First-principles data

Q: What does r2SCAN+rVV10 give for a Ni atom (in HNiS; bonded to S, and to 2 O of the surface) of the adsorbed product of the step O-Ni(C5H5)* + H2S → O-Ni(SH)* + CpH (earlier: NiCp2 binds at O-H and loses Cp as CpH) on hydroxylated α-cristobalite SiO$_{2}$(101) (single silanols, 4.9 OH/nm²) (at a coverage of 0.61/nm²) (remark: the product may have lower forms)?
A: The Ni–S bond length is 2.13 Å, the shortest Ni–O bond length to the surface is 1.80 Å, the longest Ni–O(surf) bond length is 2.09 Å and the vertical distance above the highest heavy atom of the adsorbate-free surface is 0.7 Å.